compound; space group; theory; remark; net spin moment [μ_B/atom]
Sc2MoO6; P-31m; r2SCAN+rVV10; -; 0.00
KCu4P2; R-3m; r2SCAN meta-GGA; -; 0.00
RhN2; Pnnm; r2SCAN meta-GGA; the magnetic order is undecided; 0.09
CuBi; Pmma; rev-vdW-DF2; -; 0.00